{"compound": "balanced reaction W(C6H6)2(g) + 18 CH3CH2OH(g) ⟶ W(s) + 12 CH4(g) + 18 CH3CHO(g)", "method": "ωB97M(2) with measured sublimation enthalpies", "remark": "the same calculation in ωB97M-V missed its lab check", "ΔrH(298 K) [eV]": 0.10}